| Crystal | Symmetry | System | Method | Result |
|---|---|---|---|---|
| Pb4Cd2Se5Te | No. 164 | ε_biax = -0.75% in the (0001) plane | PET-MAD-S 1.6 (machine-learned potential) | strain energy Es 0.723 meV per atom; half-trace of the in-plane stress tensor (compression negative) -0.539 GPa |
| MoSnO4 | P213 | -1.5% biaxial strain in the (001) plane | PET-OMat-S (machine-learned potential) | strain energy Es 0.657 meV per atom; half-trace of the in-plane stress tensor (compression negative) -0.466 GPa |
| Be2ZnSe3 | No. 9 | ε_biax = +3.6% in the (001) plane | DFT-PBEsol | strain energy Es 23.41 meV per atom; half-trace of the in-plane stress tensor (compression negative) 5.293 GPa |
| HfGe2 | Cmcm | -2% uniaxial strain along [001] | MACE-MPA-0 (machine-learned potential) | strain energy Es 4.129 meV per atom; uniaxial tensile stress (negative in compression) -3.758 GPa |
| HfTeSe | No. 12 | ε_biax = +1.5% in the (100) plane | r2SCAN+D3(BJ) | strain energy Es 4.425 meV per atom; half-trace of the in-plane stress tensor (compression negative) 1.664 GPa |
| Rb3TlCl4 | No. 139 | ε_biax = +3% in the (100) plane | PET-OMat-S (machine-learned potential) | strain energy Es 6.757 meV per atom; half-trace of the in-plane stress tensor (compression negative) 0.888 GPa |
| B4PAs2Sb | No. 25 | ε_biax = -0.5% in the (100) plane | DFT-r2SCAN | strain energy Es 0.835 meV per atom; half-trace of the in-plane stress tensor (compression negative) -1.807 GPa |
| R-Nb2O5 | - | under uniaxial strain of +2% in the [010] direction, other dimensions fixed | DFT (LDA) | strain energy Es 5.160 meV per atom; uniaxial tensile stress (negative in compression) 6.241 GPa |